First-principles data

Calculations on a substitutional In atom next to a substitutional B atom (In_{Si}–B_{Si}) in diamond cubic Si (Fd-3m) (charge -1, spin 1/2, about C3v symmetry, nucleus: Si with 4 Si at 2.36 Å, 5.69 Å from the atom with the most spin, mean of 3 alike) with PBEsol on HSE06 geometries (remark: the isotropic part lacks core polarization) yield an isotropic ²⁹Si hyperfine coupling a of -5.90 MHz and an axial ²⁹Si hyperfine coupling b (A∥ = a + 2b) of -1.60 MHz.